With r²SCAN+D3(BJ)-ATM, we obtain for a 2D form of trigonal Li₂TeCl₆ (#162) (3 ML) a cleavage energy Ecl of 0.2 J m-2.
Calculations on the (110) face of tetragonal Ir₅W₄Ta (#123) (5.9-Å-thick slab) with r²SCAN+rVV10 yield a vacuum work function of 4.9 eV.
Calculations on the neutral point defect V_Ga (site 2 of 3) in orthorhombic Ga₃Sr₄Ge (#25) (32-atom supercell) with r2SCAN yield a maximum host-atom displacement Δr_max of 0.175 Å.
Calculations on the point defect Ga_B in cubic Ni₆Sc₂B (#225) (on 1 of 4 sublattice sites) with mBEEF (remark: doubtful: it includes the strain energy of another functional's geometry) yield an energy of substitution of 0.9 eV.
With OFR2, we obtain for the neutral point defect V_Hf (site 2 of 3) in rhombohedral Hf₅Sc₃N₈ (#166) (relative to the pure elements, supercell of 32 atoms) (remark: doubtful: it includes the strain energy of another functional's geometry) an E_form of 3.1 eV.
With HSE06, we obtain for the neutral point defect P_Ga (site 3 of 4) in monoclinic Al₃Ga₄P₄As₃ (#8) (42-atom supercell) a computed largest Eg near the Fermi energy of 1.111 eV and a computed energy of the lowest unoccupied state relative to the highest occupied state of 0.701 eV.
Calculations on the point defect Ge_B (site 2 of 2) in orthorhombic CuB₄O₇ (#63) (on 1 of 16 sublattice sites) with SOGGA yield a total magnetic moment per cell of 3 μ_B and a maximum atom-resolved spin moment of 0.533 μ_B.
Calculations on the point defect K_W in orthorhombic AlWO₄ (#65) (on 1 of 4 sublattice sites) with r²SCAN+rVV10+SOC yield an energy of substitution of 4.9 eV.
With r2SCAN, we obtain for tetragonal La₄PS₃ (#139) an E_f of -2.3 eV per atom.
With PBEsol, we obtain for the neutral point defect V_Ge (site 1 of 3) in tetragonal Ni₃PtSr₂Ge₄ (#115) (30-atom supercell) a near-Fermi-level density of states (DOS, window half-width ≈ 0.4 eV) of 0.644 states/eV per atom.
Calculations on Mg2Sc2Au3Zn (P-4m2) with HSE06 yield a near-Fermi-level density of states (DOS, window half-width ≈ 0.4 eV) of 0.403 states/eV per atom.
With PBEsol, we obtain for the (0001) surface of Fe3Pt (P63/mmc) (6.4 Å film) a surface energy σ of 2.2 J m-2.
Calculations on the neutral point defect Ag_Mg (site 2 of 3) in tetragonal Ag₄LaMg₅ (#123) (40-atom supercell) with PBEsol yield a near-Fermi-level density of states (DOS, window half-width ≈ 0.4 eV) of 0.432 states/eV per atom.
Calculations on rhombohedral Sn₂SrAs₂ (#166) with LDA (remark: doubtful: it includes the strain energy of another functional's geometry) yield an E_f of -0.6 eV per atom.
Calculations on tetragonal Cu₃RuY₄ (#123) with PBEsol (remark: without LO-TO splitting) yield a highest Γ-point phonon frequency of 199 cm^-1.
With PBEsol, we obtain for orthorhombic CaCs₂ClI₃ (#71) (remark: without LO-TO splitting) a highest Γ-point phonon frequency of 263 cm^-1.